First-principles data

| Crystal | Space group | Functional | Result |
|---|---|---|---|
| CaCoTe₂O₈ | #65 | r²SCAN+U | mean electron effective mass 0.44 m_e |
| Sc2Mg2IrIn6 | P4/mmm | DFT (r2SCAN) | colour CIELAB (L*) 80; colour CIELAB (a*) 1; colour CIELAB (b*) 6; colour CIELAB (C*) 6 |
| V4Ru3Rh | P4/mmm | DFT (r2SCAN) | log moment slope with log volume 2.87; hydrostatic bulk modulus 244 GPa |
| Zr₃TiSe₈ | #166 | r²SCAN+rVV10 | mean electron effective mass 0.63 m_e |
| In2SnS4 | Cmcm | r²SCAN shifted to the HSE06 gap | computed onset above band gap 0.94 eV; onset of direct absorption at 10 per μm 1.91 eV; direct absorption at 589 nm 17 per μm; efficiency of an ideal solar cell 0.5 μm thick by direct absorption 9.1 % |
| RbLuP₂O₇ | #14 | hybrid DFT (HSE06) | computed least direct gap 6.96 eV; computed band gap with spin-orbit coupling 6.84 eV |
| MgPd₅ | #12 | DFT (r2SCAN) | shear modulus 50.7 GPa; Young's modulus 137 GPa; Poisson ratio 0.35; density 10.2 g/cm³; hydrostatic bulk modulus 157 GPa; universal anisotropy index 1.1 |
| Co₆GeSi | #123 | DFT (r2SCAN) | colour CIELAB (L*) 82; colour CIELAB (a*) -10; colour CIELAB (b*) 14; colour CIELAB (C*) 17 |
| AgCuIn2S4 | I-4 | r²SCAN shifted to the HSE06 gap | refractive index at 589 nm (across c) 2.78; refractive index at 589 nm (along c) 2.69 |
| C₂₀H₈Br₂O₂ | #14 | r²SCAN+rVV10 | electrons per atom (filled shells, Br 4p) 5.0; band centre from the valence band top (filled shells, Br 4p) -2.78 eV |
| Ca₃NBr₃ | #11 | r²SCAN+rVV10 | formation energy -1.9 eV/atom |
| TbFeGe₂ | #11 | DFT (r2SCAN) | electrons per atom (filled shells, Tb 5d) 2.2; band centre from the Fermi level (filled shells, Tb 5d) -2.68 eV; electrons per atom (filled shells, Fe 3d) 6.9; band centre from the Fermi level (filled shells, Fe 3d) -2.13 eV; electrons per atom (filled shells, Ge 4s) 1.4; band centre from the Fermi level (filled shells, Ge 4s) -9.17 eV |
| Y4RuIr3 | I4/mmm | DFT (r2SCAN) | states at Fermi level with spin-orbit coupling 0.37 per eV per atom; cohesive energy with spin-orbit coupling 5.92 eV/atom |
| YCoRu | #74 | DFT (r2SCAN) | interband ε2 (3 eV) 17; interband ε2 (5 eV) 7.7 |
| Ca2SnIrO6 | P21/c | DFT (r2SCAN) | mean Bader basin volume (Ca) 11.2 Å³; mean Bader basin volume (Sn) 9.8 Å³; mean Bader basin volume (Ir) 12.3 Å³; mean Bader basin volume (O) 12.5 Å³ |
| Li2Ga2GeS6 | Fdd2 | DFT (r2SCAN) | electrons per atom (filled shells, S 3p) 4.7; band centre from the valence band top (filled shells, S 3p) -2.02 eV |
| LaPaV₂O₈ | #82 | DFT (r2SCAN) | mean electron effective mass 4.20 m_e |
| KLiReBr₆ | #163 | r²SCAN+rVV10 | energy above hull 49 meV/atom; cohesive energy 3.21 eV/atom; density 4.27 g/cm³; formation energy with spin-orbit coupling -1.042 eV/atom |
| NaGaGe₂O₆ clinopyroxene | - | DFT (r2SCAN) | nearest neighbours (Ge–O) 1.72 Å; nearest neighbours (Ga–O) 1.93 Å; nearest neighbours (Na–O) 2.40 Å |
| Ba7Nb4MoO20 | P3m1 | DFT (r2SCAN) | formation energy -3.1 eV/atom |
| magnesium selenate | #82 | DFT (r2SCAN) | nearest neighbours (Se–O) 1.64 Å; nearest neighbours (Mg–O) 1.94 Å |
| Y₂Ir₂Al | #15 | DFT (r2SCAN) | states at Fermi level with spin-orbit coupling 0.56 per eV per atom; cohesive energy with spin-orbit coupling 5.89 eV/atom |
| Rb₄BaSi₃O₉ | #40 | DFT (r2SCAN) | field gradient Vzz (Ba) -6.53 ×10²¹ V/m²; field gradient's asymmetry (Ba) 0.28; quadrupole coupling size (Ba) 37.3 MHz; highest NQR line (Ba) 18.9 MHz |
| Nb₃MoS₆ | #182 | DFT (r2SCAN) | electrons per atom (filled shells, Nb 4d) 4.2; band centre from the Fermi level (filled shells, Nb 4d) -3.70 eV; electrons per atom (filled shells, Mo 4d) 5.2; band centre from the Fermi level (filled shells, Mo 4d) -3.08 eV; electrons per atom (filled shells, S 3p) 4.4; band centre from the Fermi level (filled shells, S 3p) -4.75 eV |